First-principles data

Within r2SCAN+D3(BJ), Nb₃VTe₈ (P-6m2) is found to have an elastic stiffness c13 of 17.19 GPa, an elastic stiffness c33 of 37.94 GPa, an elastic stiffness c44 of 16.15 GPa, a highest spin magnetic moment among all atomic sites of 1.483 Bohr magnetons and a Hill-averaged Poisson ratio of 0.240. Ca₃SO₆ (R-3) (at the lattice parameters of Ca₃SeO₆) was studied in DFT-PBEsol, where its bulk modulus B equals 85 GPa.